We ran PBE on orthorhombic CoNi$_2$Si$_6$ in Immm, #71 and found that its electronic DOS in a window of about ±0.4 eV centered on the Fermi energy is 0.171 states/eV per atom.
When neutral tungsten on the tantalum site (W$_{Ta}$) in orthorhombic TaWMoP$_3$ in Amm2, #38 (30-atom simulation cell, with respect to the elemental phases) is calculated with vdW-DF-cx (remark: doubtful: it includes the strain energy of another functional's geometry), the formation enthalpy is 1.03 eV.
We ran PBEsol on monoclinic InGaAlBP$_4$ in Cm, #8 and found that its volume per atom is 19.0 Å³/atom.
When the (110) surface plane of fluorite cadmium fluoride (3.9 Å slab) is calculated with HSE06@PBE, the valence band maximum below the vacuum level is 9.56 eV. In the lab, CdF2 (Fm-3m) shows an ionisation energy of 11.7 eV (photoemission threshold, Ar-sputtered and annealed surface, UPS).
When a two-dimensional crystal of hexagonal tungsten disulfide in P6$_3$/mmc, #194 (N = 2 layers) is calculated with PBE, the harmonic mean of the directional hole effective masses is 0.824 m₀.
We ran PBEsol on the (010) surface plane of orthorhombic silver sulfide in Cmcm, #63 (3.5 Å slab) and found that its surface energy is 0.19 J m-2.
We ran r2SCAN on the (100) surface plane of tetragonal LaRhSi$_3$ in I4mm, #107 (4.2 Å slab) and found that its surface energy is 1.31 J m-2.
We ran vdW-DF-cx on monoclinic BiSbBr$_6$ in C2, #5 (remark: without LO-TO splitting) and found that its highest Γ-point phonon frequency is 185 cm⁻¹.